chalcopyrite SnZnP₂ (I4̄2d, #122), Vac_Zn; HSE06 (remark: further charges may be stable); (2+/+) level relative to the valence band maximum: 0.30 eV; (2+/+) level's depth below the conduction band minimum: 1.37 eV; (+/0) level relative to the valence band maximum: 0.57 eV; (+/0) level's depth below the conduction band minimum: 1.11 eV; (0/2−) level relative to the valence band maximum: 0.71 eV; (0/2−) level's depth below the conduction band minimum: 0.96 eV
Sc11Nb3O24 (P1), interstitial H; r2SCAN with HSE06 band edges; (+/−) level relative to the valence band maximum: 3.48 eV; (+/−) level's depth below the conduction band minimum: 1.04 eV
rhombohedral DyKS₂ (R3̄m, #166), Sᵢ; HSE06 (remark: further charges may be stable; 4f levels left out); (2+/0) level relative to the valence band maximum: 0.45 eV; (2+/0) level's depth below the conduction band minimum: 2.76 eV; (0/2−) level relative to the valence band maximum: 3.09 eV; (0/2−) level's depth below the conduction band minimum: 0.13 eV
diamond (C), (Vac_C + Be_C) complex; HSE06; (+/0) level relative to the valence band maximum: 0.05 eV; (+/0) level's depth below the conduction band minimum: 5.25 eV; (0/−) level relative to the valence band maximum: 1.98 eV; (0/−) level's depth below the conduction band minimum: 3.32 eV; (−/2−) level relative to the valence band maximum: 2.67 eV; (−/2−) level's depth below the conduction band minimum: 2.64 eV
rhombohedral SrBa₂TeO₆ (R3̄, #148), Li_Sr; r2SCAN with HSE06 band edges; (0/−) level relative to the valence band maximum: 1.05 eV; (0/−) level's depth below the conduction band minimum: 4.23 eV
AgCd2InSe4 (I-42m), Cd on In's site; r2SCAN+rVV10 with HSE06 band edges; (0/−) level relative to the valence band maximum: 0.07 eV; (0/−) level's depth below the conduction band minimum: 1.13 eV
rhombohedral BiSiTe₃ (R3̄, #148), Vac_Si; r2SCAN+rVV10 with HSE06 band edges (remark: further charges may be stable); (3−/4−) level relative to the valence band maximum: 1.23 eV; (3−/4−) level's depth below the conduction band minimum: 0.01 eV
monoclinic Cu₂SiS₃, Cuᵢ; r2SCAN with HSE06 band edges; (+/−) level relative to the valence band maximum: 1.76 eV; (+/−) level's depth below the conduction band minimum: 0.69 eV
cubic CoP₃ (Im3̄, #204), Ge_P; HSE06; (0/−) level relative to the valence band maximum: 0.00 eV; (0/−) level's depth below the conduction band minimum: 0.19 eV
RbBSe3 (P21/c), I on Se's site, site 4e at 0.04 0.69 0.86; HSE06 (remark: further charges may be stable); (+/−) level relative to the valence band maximum: 1.20 eV; (+/−) level's depth below the conduction band minimum: 1.31 eV
orthorhombic Ta₃NaO₈ (Ibam, #72), Oᵢ; r2SCAN with HSE06 band edges; (3+/2+) level relative to the valence band maximum: 0.53 eV; (3+/2+) level's depth below the conduction band minimum: 3.70 eV; (2+/0) level relative to the valence band maximum: 0.93 eV; (2+/0) level's depth below the conduction band minimum: 3.30 eV; (0/2−) level relative to the valence band maximum: 2.85 eV; (0/2−) level's depth below the conduction band minimum: 1.38 eV
scheelite-type ZnCaF₄, Vac_F; DD-RSH-CAM; (+/−) level relative to the valence band maximum: 9.15 eV; (+/−) level's depth below the conduction band minimum: 2.72 eV
cubic Al₅Lu₃O₁₂ (Ia3̄d, #230), Vac_O; HSE06 (remark: further charges may be stable); (2+/+) level relative to the valence band maximum: 3.50 eV; (2+/+) level's depth below the conduction band minimum: 3.14 eV; (+/0) level relative to the valence band maximum: 3.82 eV; (+/0) level's depth below the conduction band minimum: 2.81 eV
tetragonal GaMg₂CuSe₄ (I4̄2m, #121), N_Se; HSE06 (remark: further charges may be stable); (0/−) level relative to the valence band maximum: 0.42 eV; (0/−) level's depth below the conduction band minimum: 1.79 eV
orthorhombic TaTlS₃ (Pnma, #62), vanadium substituting for Ta; r2SCAN with HSE06 band edges (remark: further charges may be stable); (2+/0) level relative to the valence band maximum: 0.41 eV; (2+/0) level's depth below the conduction band minimum: 0.69 eV; (0/−) level relative to the valence band maximum: 0.51 eV; (0/−) level's depth below the conduction band minimum: 0.58 eV
cubic BN (F4̄3m, #216), (S_N + C_B) complex; r²SCAN (remark: C_B–S_N(0) can rearrange into a lower defect; C_B–S_N(-2) can rearrange into a lower defect; C_B–S_N(-2) has rearranged away from the named sites; C_B–S_N can rearrange into a lower defect); (0/2−) level relative to the valence band maximum: 4.90 eV